First-principles data

We ran r²SCAN+rVV10 on the (2-10) facet of (C₂H₆)(CH₄)(HCl)₂(PBrF₂) in P-1, #2 (remark: perhaps lowered by a distortion) and found that its surface energy is 0.09 J/m2.